Calculated properties

* α-Sn, +0.5% biaxial strain in the (111) plane: GGA-PBEsol N(E) within ~0.2 eV of EF 0.051 states/eV per atom
* ordered NiGe0.5Si0.5 [Pmn21, no. 31], -2% biaxial strain in the (010) plane: GGA-PBE N(E) within ~0.2 eV of EF 0.267 states/eV per atom
* W4PBr [P4mm, no. 99], on the lattice of W4PI: r2SCAN+rVV10 N(E) within ~0.2 eV of EF 0.648 states/eV per atom
* Cu2Mg [Fd-3m, no. 227], -2.25% biaxial strain in the (111) plane: LDA (VWN) N(E) within ~0.2 eV of EF 0.399 states/eV per atom
* MoNb2ZrN4 [P3m1, no. 156]: DFT-LDA N(E) within ~0.2 eV of EF 0.324 states/eV per atom
* WHfSi4 [Amm2, no. 38]: GGA-PBE N(E) within ~0.2 eV of EF 0.569 states/eV per atom
* NiCoFe [P3m1, no. 156], +1.5% biaxial strain in the (0001) plane: DFT-LDA N(E) within ~0.2 eV of EF 1.310 states/eV per atom, average vF 2.296 10⁵ m/s, spin polarization around the Fermi energy -70.89 %, maximum site-projected spin moment 2.506 μ_B
* AlAg [P213, no. 198]: r2SCAN+SOC N(E) within ~0.2 eV of EF 0.234 states/eV per atom
* PtSr2O2S2 [Imm2, no. 44], +1% uniaxial strain along [001]: r²SCAN (remark: doubtful) N(E) within ~0.2 eV of EF 0.074 states/eV per atom
* CoLiO2 [P4/mmm, no. 123]: GGA-PBEsol N(E) within ~0.2 eV of EF 0.683 states/eV per atom, average vF 3.126 10⁵ m/s, spin polarization around the Fermi energy -55.71 %, maximum site-projected spin moment 1.765 μ_B, energy per atom referenced to the R-3m structure 248.2 meV atom⁻¹
* CrZrN2 [P4/mmm]: DFT-LDA N(E) within ~0.2 eV of EF 0.387 states/eV per atom, average vF 5.339 10⁵ m/s, spin polarization around the Fermi energy 21.67 %, maximum site-projected spin moment 2.539 μ_B
* Ti2ZrN2O [I4mm, no. 107], +1.5% biaxial strain in the (100) plane: GGA-PBEsol N(E) within ~0.2 eV of EF 0.520 states/eV per atom, ΔE vs. the undeformed cell 5.802 meV atom⁻¹, mean in-plane stress σ∥ (positive = tensile) 5.865 GPa